First-principles data

R3m InGaZnO4 with 11.1% of the Ga atoms replaced by V (1.4×10²¹ cm⁻³), layered Ga/Zn ordering, periodically repeated neutral impurities of Cs symmetry, r2SCAN lattice of the pure host crystal, spin-orbit coupling not included
functional: r2SCAN
remark: not checked against measurements; another form is close in energy, and other methods may prefer it
lowest min.-spin V d-level centroid in the CB, E − E_VBM: 4.26 eV
bottom of the lowest minority-spin V d level in the conduction band, above the valence band edge: 4.03 eV
top of the lowest spin-minority V d-derived band in the CB, measured from the VBM: 4.35 eV
percent occupancy of the lowest minority-spin V d resonant level in the conduction band: 0.0 %
V-projected weight of the lowest spin-minority V d state in the conduction band: 69 %

solid Fe(C10H14O2)(CO)3 (C10H14O2 has SMILES CCCC(=O)OC1=CC=CCC1), molecular crystal in the P21/c structure, primitive cell of 4 formula units
functional: r2SCAN+rVV10//rev-vdW-DF2
remark: the same calculation in rev-vdW-DF2 missed its lab check on differences between like compounds
ΔE_sub (static, no vibrations): 118.7 kJ mol⁻¹
heat of sublimation at 298 K: 113.4 kJ mol⁻¹

monoclinic zirconium oxide (P21/c, no. 14), N-Al pair (N_O–Al_Zr), charge -1, spin 1/2, on the O site with 3 Zr at a mean 2.09 Å, about C1 symmetry, nucleus: Al with 5 O at 1.86 to 2.10 Å and 1 N at 2.00 Å, part of the defect, 2.0 Å from the atom with the most spin
functional: r2SCAN on HSE06 geometries
remark: this charge is never the stable one
²⁷Al nuclear quadrupole coupling constant (NQCC): 4.04 MHz
site spin magnetisation (Voronoi-cell integration): -0.005 electrons

the gas-phase ligand exchange TaH3Br2 + BH3 → TaH4Br + BH2Br
functional: CCSD(T)//ωB97X-D3(BJ)
remark: not checked against measurements
enthalpy change from reactants to products at 298 K: 127.0 kJ mol⁻¹

fluorinated α-Al2O3(0001), θ(F) = 10.2 nm⁻², reaction Al* + 3 F* + 2 H2O(g) → Al vacancy + AlF(OH)2(g) + 2 HF(g) at a top Al atom (originally bonded to 3 F and 3 O), with surface reconstruction, 1.37 nm² surface cell
functional: rev-vdW-DF2//r2SCAN+rVV10
remark: r2SCAN+rVV10 missed its lab check on which materials etch; the surface has many rebuilt forms, and lower ones may exist
overall reaction energy, normalized per atom removed: 4.99 eV

uncovered In0.5Ga0.5As (110) crystal face, etch step CH3F(g) → CH3 (on 1 As) + F (on 1 Ga) (CH3F breaking its C-F bond), A_cell = 1.46 nm²
functional: HSE06-D3(BJ)//r2SCAN+rVV10
remark: its k-points omit Γ, so the gap may be too wide; the alloy is an ordered stand-in
calculated band gap of the thin slab before the reaction step, including surface states: 1.97 eV
vacuum-aligned HOMO level of the starting slab: -5.54 eV
energy of the lowest unoccupied state of the initial slab, referenced to vacuum: -3.56 eV
calculated E_gap (thin slab, incl. surface states, TS): 1.99 eV
calculated gap between the highest occupied and lowest unoccupied levels of the thin slab with adsorbed products, including surface states: 2.00 eV

wurtzite AlN (P63mc), Hf on Al's site next to O on N's site, charge -1, spin 1/2, about Cs symmetry, nucleus: N with 3 Al at 1.86 to 1.89 Å and 1 Hf at 2.09 Å, 2.09 Å from the atom with the most spin, mean of 2 alike
functional: HSE06
smallest-magnitude principal value of the ¹⁴N hyperfine tensor: -0.60 MHz
principal component of A(¹⁴N) with the second-largest magnitude: -0.67 MHz
¹⁴N HFC tensor principal value of greatest magnitude: 3.39 MHz
core spin-polarisation contribution to the ¹⁴N Fermi contact term: -0.82 MHz

pristine Cu(111), C atom (bonded to 3 H and Al) of intact adsorbed AlMeCl2, at a coverage of 1.14/nm²
functional: PBEsol ΔSCF on r2SCAN+rVV10 geometries
remark: its lab check passed, but had no case like this
C 1s core-level binding energy relative to EF (calibrated against one experimental peak): 283.10 eV

cubic germanium (Fd-3m, no. 227), substitutional Zn on the Ge site at a perfect screw dislocation, Burgers vector 1/2⟨110⟩, line along ⟨110⟩, core structure: glide set, reconstructed with a double period, one defect per 16.1 Å of line
functional: r2SCAN
remark: this method missed its lab check in Si
binding energy to the dislocation (positive = attractive) at a Fermi level 0.05 eV above the VBM: 0.57 eV
binding energy to the dislocation (positive = attractive) at a Fermi level 0.15 eV above the VBM: 0.42 eV

P42/nmc-phase ZrO2 with 3.12% Y and 3.12% Gd cation substitution, compensated by vacancies on 1.56% of the O sites, σ = 0, single SQS configuration, Zr30YGdO63
functional: LDA
remark: not checked against measurements
shortest lattice parameter of the pseudocubic cell: 5.048 angstrom
intermediate pseudocubic lattice constant: 5.057 angstrom
pseudocubic long-axis length: 5.098 angstrom

tetragonal diplatinum silicide (I4/mmm, no. 139), unsupported Ø 0.46 nm nanowire with [110] axial orientation, made, modeled as a periodic Pt4Si2 cell of 6 atoms
functional: PBEsol on rescaled r2SCAN geometries
remark: this method missed its lab check on elements' work functions; partly reconstructed from the ideal cut
work function: 4.85 eV

a shorted capacitor of polar (Pca21) HfO2 (001) between Mo(110) electrodes, 8 cation planes thick, bcc Mo strained to fit the film, abrupt single-domain model, polarization counted from cubic fluorite, with 1/2 H added for each outermost cation at its top interface, polarized away from the top interface
functional: PBEsol on r2SCAN+rVV10 geometries
remark: the same calculation in HSE06 missed its lab check
EC − EF at the interface that the polarisation points away from: 1.54 eV
electron injection barrier at the electrode to which the polarization points: 2.08 eV
p-type Schottky barrier with polarisation pointing away from the interface: 2.86 eV
hole injection barrier at the electrode to which the polarization points: 2.33 eV

tetragonal hafnium orthosilicate (I41/amd, no. 141), Ti-P pair (Ti_Hf–P_Si), charge -2, C1 symmetry, atom: the defect's P, with 3 O and 1 Si as neighbours
functional: PBEsol at r2SCAN's lattice
largest wavenumber from the one-atom partial Hessian (rest of the lattice frozen): 656 cm⁻¹

aq. reaction forming SiF3(OH) plus Ga(OH)3(H2O) from H2O plus SiF3(OGa(OH)2(H2O)), 1 M in pure H2O, no dissociation, no explicit solvent waters
functional: ωB97M-V/SMD//B3LYP-D4
remark: checked against only a few measurements
ΔG of reaction (25 °C): 21.0 kJ mol⁻¹
electronic reaction energy ΔE: 43.9 kJ mol⁻¹

aqueous Hf-O scission with H3PO4 as the etching species (Hf(OH)3-OHf(OH)3 cluster for HfO2), 3 additional explicit water molecules, 1 M etchant, pathway in which the metal first binds the incoming group
functional: ωB97M-V/C-PCM//B3LYP-D4
remark: this method missed its lab check; includes the metal's uptake of water; the metal may hold too few waters; forms with a further bridge, which can be much lower, were left out
ΔG(separated reactants → reactant complex) at 25 °C: -132.0 kJ mol⁻¹
ΔG of TS1 for Hf-O bond formation at 25 °C with respect to the separate reactants: -116.0 kJ mol⁻¹
Gibbs energy with respect to the infinitely separated reactants of the intermediate with the bond intact and a new group other than water coordinated to the metal at 25 °C: -189.8 kJ mol⁻¹
free energy of the second transition state (Hf–O bond breaking) relative to the isolated reactants at 25 °C: -143.5 kJ mol⁻¹
relative free energy of the product complex (PC) at 25 °C, with the sum of the isolated reactants set to zero: -139.9 kJ mol⁻¹

Ca adatom on a freestanding 2H-WSe2 monolayer
functional: r2SCAN+rVV10
remark: not checked against measurements
binding energy of the free neutral atom to the sheet (positive if bound): 1.05 eV

hexagonal zirconium boride (P6/mmm, no. 191), vacancy-mediated migration of Ir, Zr sublattice, paired with V_Zr, rich limits at the elemental references or the onset of spontaneous vacancy formation, other compounds not considered
functional: optB86b-vdW on r2SCAN geometries
remark: the same calculation in r2SCAN missed its lab check; may not be converged with the cell's size; diffusion in real samples may be far faster
diffusion activation energy at the equilibrium vacancy concentration under Zr-rich conditions: 9.46 eV
diffusion activation energy at the equilibrium vacancy concentration under B-rich conditions: 6.30 eV

tetragonal rutile stannic oxide, Fe at an interstitial site, in the energetically most favorable arrangement on its migration route
functional: HSE06
remark: the supercell may bias an open shell's anisotropy; not checked against measurements
lowest principal elastic dipole moment at charge +3 and EF = Ev (positive sign: defect expands the lattice): 7.6 eV
median eigenvalue of Pij for q = +3 and EF = Ev (positive = lattice expansion): 11.2 eV
largest eigenvalue of the defect force-dipole tensor at charge +3, with the Fermi level at the valence band edge (positive when the defect expands the lattice): 19.6 eV

a-In-Ga-O (cation ratio In:Ga = 1:5), Ga atom (bonded to 5 O; 3.89 Å from the defect) at interstitial H (charge -1; as H on metal; nearest metals In at 1.8 Å, In at 2.0 Å, Ga at 2.8 Å, Ga at 2.8 Å and In at 3.2 Å)
functional: LAK on r2SCAN geometries
remark: such values missed their lab check; a learned potential made the glass; usually not the lowest form at this charge; includes a lasting rearrangement of the glass
⁷¹Ga quadrupolar coupling constant C_Q: 24.5 MHz

shorted capacitor of wurtzite AlN (0001) on Pt(111) and under Ti-ended TiN(111), 8 cation planes thick, fcc Pt and rock-salt TiN strained to fit the film, abrupt single-domain model, polarized toward the top interface, at the interface that the polarization points toward
functional: r2SCAN+rVV10
remark: not checked against measurements; an electrode reconstructed; the film reconstructed here
interfacial Al–Ti contact density (Al in the film, Ti in the electrode): 36.0 per nm²
closest Al(film)···Ti(electrode) contact: 2.87 angstrom
avg. contact length, film Al to electrode Ti: 2.87 angstrom

reaction Ni(CH3N(CH2)CH2CH(CH3)O)(dmap)* → Ni(dmap)* + CH3N(CH2)CH2CH(CH3)O* on Ni(111), dmap: 1-dimethylamino-2-propoxide
functional: harmonic transition-state theory on r2SCAN+rVV10//rev-vdW-DF2
remark: the same calculation in rev-vdW-DF2 missed its lab check on barriers; the barrier may be too low, as DFT didn't follow the whole path
log10 of the reverse rate coefficient in s⁻¹ per surface site at 300 °C, for unit coverages of the reacting species: 6.8

isolated Mg adatom on Pd(111) at an A step (square microfacet)
functional: r2SCAN+rVV10
remark: the slab's magnetism may be an artefact
adatom energy at the step bottom relative to the terrace: -0.818 eV

gaseous BCl3(AsH3), name: (arsine)trichloroboron
functional: binary-encounter-Bethe (BEB) theory on G0W0 levels//ωB97X-D3(BJ)
remark: not checked against measurements
electron-impact ionization rate constant (Maxwellian EEDF, Te = 2 eV): 4.1e-16 m³/s
electron-impact ionization rate constant (Maxwellian EEDF, Te = 3 eV): 3.7e-15 m³/s
electron-impact ionization rate constant (Maxwellian EEDF, Te = 5 eV): 2.5e-14 m³/s
electron-impact ionization rate constant (Maxwellian EEDF, Te = 10 eV): 1.3e-13 m³/s

aminated monoclinic HfO2(001), with 3.8 bridging NH2 and 3.8 bridging OH per nm², band of the umbrella of CH3 bonded to Si (3 modes per cell) at the reacting site after the step N-H* + SiMe3(NMe2) → N-SiMe3* + HNMe2, 1.1 nm² cell
functional: r2SCAN+rVV10
remark: such values missed their lab check in r2SCAN+rVV10; the product may have lower forms
lowest harmonic frequency in the band: 1251 cm⁻¹
ω_harm (highest mode of the band): 1261 cm⁻¹

amorphous SiO2 terminated with 2.1 OSiMe3 and 2.1 OH per nm², surface C atom (bonded to 3 H, and to C of the adsorbate; 1.7 Å above the adsorbate-free surface's top heavy atom) beside reacted butanal (turned into C5H11O (with CH3 from the slab, on Si)), at a coverage of 0.69/nm²
functional: r2SCAN on r2SCAN+rVV10 geometries
remark: one small patch, and a learned potential made the glass; the surface is metastable, as it has a lower form; other products may be lower
ground-state Bader charge of C: 0.06 e
q_Bader(C) with the core hole (hole charge included): -1.09 e

amorphous indium gallium zinc oxide with an atomic ratio of In:Ga:Zn = 2:1:3, Zn atom (bonded to 4 O; 2.80 Å from the defect) at an O vacancy (charge +2; the missing O was bonded to 2 In and 1 Zn; nearest metals In at 2.3 Å, In at 2.5 Å, Zn at 2.8 Å, Ga at 2.9 Å and Ga at 3.0 Å)
functional: LAK on r2SCAN geometries
remark: such values missed their lab check; a learned potential made the glass; the sign means little, as η is near 1
nuclear quadrupole coupling constant C_Q of ⁶⁷Zn: 36.3 MHz

Ca-doped wurtzite ZnO with Ca on 25% of cation sites, (0001) film, +2% biaxial strain, one Zn36Ca12O48 SQS, lowest-barrier unconstrained switching path found, 48 f.u.
functional: r2SCAN+rVV10
remark: not checked against measurements
barrier height for polarization switching: 34.6 meV per formula unit

reaction HCHO* → HCO* + H* on Ru(0001) precovered with 1.3 DMBD per nm², 1.59 nm² cell, dmbd: 2,3-dimethylbutadiene
functional: optB88-vdW//rev-vdW-DF2
remark: the same calculation in rev-vdW-DF2 missed its lab check on clean surfaces' barriers; any barrier to entering the layer is left out
transition-state energy relative to the gas-phase reactant: -1.22 eV

post-reaction complex of the ligand exchange InCl3 + SiH(CH3)3 → InHCl2 + SiCl(CH3)3 in the gas phase, spin singlet
functional: ωB97X-D3(BJ)
Si-Cl bond distance (bond that forms during the reaction): 2.14 angstrom
Si-Cl Mayer bond order (bond formed by the reaction): 0.87

ordered Hf0.5Zr0.5O2 (Pc, no. 7), Si-Al pair (Si_Hf–Al_Hf), polar orthorhombic phase, Hf and Zr in alternate (001) planes, charge -1, C1 symmetry, local vibrational mode: the 2nd highest of 3, mainly a stretch of O-Si
functional: HSE06 at r2SCAN's lattice
remark: its lab check passed, but had no case like this
mode frequency (harmonic): 897 cm⁻¹

cubic Y2O3 (Ia-3), N on O's site, net spin 0 μB at charge +1 and 1 μB at charge 0
functional: r2SCAN
remark: one charge is never the lowest (negative U); the spin is unsure; from an extrapolated curve; such values missed their lab check
lattice relaxation energy in charge state +1, starting from the relaxed structure of charge state 0: 1.37 eV

amorphous indium gallium zinc oxide with an atomic ratio of In:Ga:Zn = 3:2:1, O atom (bonded to 3 In and 1 Ga at 2.13 to 2.26 Å), pristine structure from quench run 3
functional: r2SCAN
remark: such values missed their lab check; a learned potential made the glass
¹⁷O quadrupolar coupling constant C_Q: 2.53 MHz
electric-field-gradient (EFG) asymmetry η: 0.84